Calculated properties

PW91 predicts that Ag2BaO2 (No. 141) (+1% biaxial strain in the (110) plane, other dimensions held) has an E(ε) − E(0) of 2.003 meV per atom and a mean in-plane stress σ∥ (positive = tensile) of 1.609 GPa.

PET-OMAD-S (machine-learned potential) gives Al2RhRu3Ti2 (No. 123) (-2% biaxial strain in the (001) plane) an E(ε) − E(0) of 13.74 meV per atom and a mean in-plane stress σ∥ (positive = tensile) of -8.073 GPa.

CHGNet 0.3.0 (machine-learned potential) gives a free-standing 2D crystal of MoSeTe (+2.4% biaxial strain in its plane) an E(ε) − E(0) of 7.931 meV per atom and a mean in-plane stress (σxx + σyy)/2 (negative in compression) of 1.215 N/m.

SevenNet-l3i5 (machine-learned potential) predicts that SnTiPb2O6 (No. 107) (+1% uniaxial strain along [100]) has an E(ε) − E(0) of 0.780 meV per atom and a tension-positive uniaxial stress of 1.864 GPa.

EAM (force field) gives ordered W0.5Mo0.5 (No. 67) (+2% biaxial strain in the (100) plane) an E(ε) − E(0) of 20.49 meV per atom and a mean in-plane stress σ∥ (positive = tensile) of 10.15 GPa.

PET-MAD-S 1.6 (machine-learned potential) gives dilead molybdate (Pb2MoO5) (No. 12) (+1% uniaxial strain along [100]) an E(ε) − E(0) of 0.281 meV per atom and a tension-positive uniaxial stress of 0.513 GPa.

GGA-PBEsol predicts that a sheet of SnS2 (+3% biaxial strain in its plane) has an E(ε) − E(0) of 18.19 meV per atom and a mean in-plane stress (σxx + σyy)/2 (negative in compression) of 2.409 N/m.

MACE-MPA-0 (machine-learned potential) predicts that Bi2Sn3 (No. 224) (+4.5% uniaxial strain along [111]) has an E(ε) − E(0) of -0.763 meV per atom and a tension-positive uniaxial stress of -0.156 GPa.

PET-OMat-S (machine-learned potential) gives ZnMgPI (No. 156) (+1.6% biaxial strain in the (0001) plane, other dimensions held) an E(ε) − E(0) of 4.220 meV per atom and a mean in-plane stress σ∥ (positive = tensile) of 1.384 GPa.

SevenNet-l3i5+D3(BJ) (machine-learned potential) predicts that Mo4S4SeTe3 (Cm) (+1.6% biaxial strain in the (100) plane) has an E(ε) − E(0) of 5.514 meV per atom and a mean in-plane stress σ∥ (positive = tensile) of 2.716 GPa.

BKS (force field) gives β-tridymite SiO2 (P63/mmc) (-3% biaxial strain in the (11-20) plane) an E(ε) − E(0) of 22.13 meV per atom and a mean in-plane stress σ∥ (positive = tensile) of -6.781 GPa.

MACE-MPA-0 (machine-learned potential) gives FeCo (No. 8) (+1.6% uniaxial strain along [100]) an E(ε) − E(0) of 1.452 meV per atom and a tension-positive uniaxial stress of 2.498 GPa.